Compound & Symmetry & Case & Method & Result \\
\hline
TiP$_2$ & Pnma & (2 1 0) surface plane & learned potential, on a structure that it relaxed and DFT didn't & ΔE$_{ads}$ of H* (MLFF energy, MLFF-optimised geometry) 0.04 eV; OH adsorption energy from relaxation with a machine-learned potential -0.90 eV; ΔE$_{ads}$(H) − ΔE$_{ads}$(OH) (MLIP energies, MLIP-relaxed geometry) 0.95 eV \\
IrGa$_3$ & Cmcm & (0 1 0) surface plane & learned potential, on a structure that it relaxed and DFT didn't & ΔE$_{ads}$ of H* (MLFF energy, MLFF-optimised geometry) -0.31 eV; ΔE$_{ads}$ of O* (MLFF energy, MLFF-optimised geometry) -0.85 eV; E$_{ads}$(H) − E$_{ads}$(O) (MLIP relaxation and energies) 0.54 eV \\
Hf$_2$PdAg$_2$ & I4/mmm & (0 0 1) surface plane & PET-MAD, on a structure that it relaxed and DFT didn't & ΔE$_{ads}$ of H* (MLFF energy, MLFF-optimised geometry) -0.16 eV; CO adsorption energy from relaxation with a machine-learned potential -0.93 eV; ΔE$_{ads}$(H) − ΔE$_{ads}$(CO) (MLIP energies, MLIP-relaxed geometry) 0.77 eV \\
Pd$_2$As & P$\bar{6}$2m & (11$\bar{2}$1) surface plane & PET-MAD, on a structure that it relaxed and DFT didn't & ΔE$_{ads}$ of H* (MLFF energy, MLFF-optimised geometry) -0.29 eV; ΔE$_{ads}$ of S* (MLFF energy, MLFF-optimised geometry) -0.66 eV; E$_{ads}$(H) − E$_{ads}$(S) (MLIP relaxation and energies) 0.37 eV \\